DFT (r2SCAN) run on NiMnSc2O6 (space group P21/c) finished: volume = 9.8 Å³ per atom
r2SCAN+rVV10 run on chalcopyrite CuGaTe2 finished: volume = 27.0 Å³ per atom